Computed values

Compound & Case & Theory & Length of the new Ti-Ge bond in the product [Å] & Length of the new N-Ge bond in the product [Å] \\
\hline
bare Ge(100) with asymmetric dimers in a p(2×2) arrangement & reaction Ti(NMe2)4 → Ti(NMe2)3* + NMe2* (dissociative adsorption), A = 1.28 nm² per surface cell & r2SCAN+rVV10 & 2.66 & 1.88 \\